First-principles data

Crystal; Space group; System; Theory; Remark; Result
NbSTe; R3m, rhombohedral; sheet, N = 3 layers; PBE+D3(BJ); -; "mean distance to the nearest neighbour 2.577 Å; height between the outermost atoms 16.21 Å; mean spacing of the layers 6.403 Å"
beta-brass (CuZn); Pm-3m, cubic; (110) slab, 8.2 Å slab; DFT-PBEsol; -; "mean distance to the nearest neighbour 2.520 Å; distance between the film's outermost nuclei 6.521 Å; shortest distance between two atoms 2.510 Å"
GaAlSb2(010) surface; Cm, monoclinic; 11.0 Å slab; DFT-PBE; -; "mean distance to the nearest neighbour 2.780 Å; distance between the film's outermost nuclei 9.174 Å; shortest distance between two atoms 2.695 Å"
NbTa2O6; P-3m1; (10-10) surface, 12.6 Å film; DFT-PBE; -; "mean distance to the nearest neighbour 1.981 Å; distance between the film's outermost nuclei 12.35 Å; shortest distance between two atoms 1.814 Å"
Bi2O2Se; I4/mmm; (101) surface, 3.7 Å film; DFT-PBE; -; "mean distance to the nearest neighbour 2.299 Å; distance between the film's outermost nuclei 1.988 Å; shortest distance between two atoms 2.132 Å"
Ti2CN(11-20) surface; R-3m, rhombohedral; 8.9 Å slab; DFT (LDA); -; "mean distance to the nearest neighbour 2.034 Å; distance between the film's outermost nuclei 7.511 Å; shortest distance between two atoms 1.976 Å"
W2Mo5(001) surface; C2/m, monoclinic; 15.7 Å slab; DFT-PBE; -; "mean distance to the nearest neighbour 2.663 Å; distance between the film's outermost nuclei 14.52 Å; shortest distance between two atoms 2.569 Å"
CdP4(010) surface; P2_1/c, monoclinic; 5.1 Å slab; DFT-PBEsol; -; "mean distance to the nearest neighbour 2.224 Å; distance between the film's outermost nuclei 3.631 Å; shortest distance between two atoms 2.078 Å"
ZrSSe; P3m1; sheet, 3 layers; PBE+D3(BJ); -; "mean distance to the nearest neighbour 2.600 Å; height between the outermost atoms 14.86 Å; mean spacing of the layers 5.901 Å"
Hf3Zr3SiC2N3(010) surface; Cm, monoclinic; 15.0 Å slab; DFT-PBEsol; -; "mean distance to the nearest neighbour 2.207 Å; distance between the film's outermost nuclei 13.39 Å; shortest distance between two atoms 2.108 Å"
SnSiO4(010) surface; Cmmm, orthorhombic; 6.4 Å slab; DFT-PBEsol; -; "mean distance to the nearest neighbour 1.853 Å; distance between the film's outermost nuclei 5.817 Å; shortest distance between two atoms 1.741 Å"
body-centered cubic Sr(311) surface; -; 8.0 Å slab; DFT-PBEsol; -; "mean distance to the nearest neighbour 3.961 Å; distance between the film's outermost nuclei 7.081 Å; shortest distance between two atoms 3.840 Å"
SiC(11-20) surface; R3m, rhombohedral; 6.2 Å slab; DFT-PBEsol; -; "mean distance to the nearest neighbour 1.732 Å; distance between the film's outermost nuclei 4.758 Å; shortest distance between two atoms 1.353 Å"
CoCu(11-20) surface; P-6m2, hexagonal; 4.9 Å slab; DFT-PBEsol; -; "mean distance to the nearest neighbour 2.349 Å; distance between the film's outermost nuclei 3.654 Å; shortest distance between two atoms 2.300 Å"
WMoSi4(100) surface; Cmmm, orthorhombic; 4.6 Å slab; DFT-PBE; -; "mean distance to the nearest neighbour 2.535 Å; distance between the film's outermost nuclei 2.494 Å; shortest distance between two atoms 2.530 Å"
Li2ScBiS4; C2/m; (010) surface, 7.6 Å film; DFT-PBE; -; "mean distance to the nearest neighbour 2.434 Å; distance between the film's outermost nuclei 5.979 Å; shortest distance between two atoms 2.366 Å"
TiNbO4; -; (100) film, about 10 Å thick ({110} on the underlying tetragonal axes), with Se for the outermost O; DFT-PBEsol; -; "mean distance to the nearest neighbour 2.024 Å; height between the outermost atoms 10.88 Å; distance from a replaced site to the nearest atom of the rest of the film 2.511 Å"
LiInS2; R3m; (11-20) surface, 5.6 Å film; DFT-PBEsol; -; "mean distance to the nearest neighbour 2.433 Å; distance between the film's outermost nuclei 4.134 Å; shortest distance between two atoms 2.395 Å"
PdSeS(100) surface; Pca2_1, orthorhombic; 5.7 Å slab; DFT-PBEsol; -; "mean distance to the nearest neighbour 2.256 Å; distance between the film's outermost nuclei 4.097 Å; shortest distance between two atoms 2.188 Å"
Sc2In2AlN5(100) surface; C2/m, monoclinic; 18.3 Å slab; DFT (r2SCAN); -; "mean distance to the nearest neighbour 2.149 Å; distance between the film's outermost nuclei 17.39 Å; shortest distance between two atoms 1.877 Å"
HfTiO4; I-4m2; (100) surface, 5.9 Å film; DFT-PBE; -; "mean distance to the nearest neighbour 1.901 Å; distance between the film's outermost nuclei 4.797 Å; shortest distance between two atoms 1.753 Å"
w-AlN(11-20) surface; -; 4.7 Å slab; DFT-PBE; -; "mean distance to the nearest neighbour 1.833 Å; distance between the film's outermost nuclei 3.126 Å; shortest distance between two atoms 1.802 Å"
Al2SeS; R3m, rhombohedral; sheet, N = 4 layers; PBE+D3(BJ); -; "mean distance to the nearest neighbour 2.385 Å; height between the outermost atoms 28.79 Å; mean spacing of the layers 7.989 Å"
HfTa2C3(10-10) surface; P-3m1, trigonal; 8.3 Å slab; DFT-PBEsol; -; "mean distance to the nearest neighbour 2.085 Å; distance between the film's outermost nuclei 7.041 Å; shortest distance between two atoms 1.987 Å"
FeO; P42/mmc; (101) surface, 4.8 Å film; DFT-PBEsol; not the ground state; "mean distance to the nearest neighbour 1.865 Å; distance between the film's outermost nuclei 3.757 Å; shortest distance between two atoms 1.837 Å"
CoCuSi4; R-3m; (11-20) surface, 7.7 Å film; DFT-PBEsol; -; "mean distance to the nearest neighbour 2.302 Å; distance between the film's outermost nuclei 6.055 Å; shortest distance between two atoms 2.243 Å"
Pd2GeSi(100) surface; Pmn2_1, orthorhombic; 5.2 Å slab; DFT-PBE; -; "mean distance to the nearest neighbour 2.436 Å; distance between the film's outermost nuclei 3.342 Å; shortest distance between two atoms 2.391 Å"
Td-WSe2; Pmn21; sheet, 1 layer; PBE+D3(BJ); -; "mean distance to the nearest neighbour 2.550 Å; height between the outermost atoms 3.788 Å; lattice constant a 3.264 Å; lattice constant b 5.903 Å"
Al6As5P(10-10) surface; P31m, trigonal; 12.0 Å slab; DFT-PBE; -; "mean distance to the nearest neighbour 2.426 Å; distance between the film's outermost nuclei 10.47 Å; shortest distance between two atoms 2.374 Å"
Sb3GaSeS3Te2; -; sheet; DFT-PBEsol; -; "mean distance to the nearest neighbour 2.649 Å; height between the outermost atoms 6.458 Å; lattice constant a 3.919 Å; lattice constant b 7.058 Å; mean distance from Se to its 3 nearest neighbours 2.702 Å; mean distance from S to its 3 nearest neighbours 2.684 Å"
CuGaAl(110) surface; F-43m, cubic; 6.1 Å slab; DFT-PBEsol; -; "mean distance to the nearest neighbour 2.488 Å; distance between the film's outermost nuclei 4.152 Å; shortest distance between two atoms 2.478 Å"
PtNiCuAl3(110) surface; P4mm, tetragonal; 4.2 Å slab; DFT (r2SCAN); -; "mean distance to the nearest neighbour 2.483 Å; distance between the film's outermost nuclei 2.191 Å; shortest distance between two atoms 2.393 Å"